Simulation summary

| Compound | Theory | 1D u_rms(Ti) at 0 K [Å] | 1D u_rms(Ga) at 0 K [Å] | 1D u_rms(N) at 0 K [Å] |
|---|---|---|---|---|
| MAX-phase GaTi2N | r2SCAN | 0.037 | 0.043 | 0.049 |